DFT results

Formula & Symmetry & Case & Method & Remark & Result \\
\hline
BAs & F-43m, no. 216 & 90° Shockley partials, Burgers vector 1/6⟨112⟩, line along ⟨110⟩, glide plane (111), core structure: glide set, with the single-period reconstruction, dipole array with cores 16 Å apart & r²SCAN & this method missed its lab check; the cell has little or no gap, so it may not be converged & mean dislocation core energy difference from the lowest r2SCAN structure, averaged over As and B cores 0.045 eV/Å \\
Σ55 (9-52)[11-2] symmetric tilt grain boundary in bcc W & - & - & r²SCAN & this method missed its lab check & GBE 2.901 J/m2; excess volume per unit area 0.34 Å \\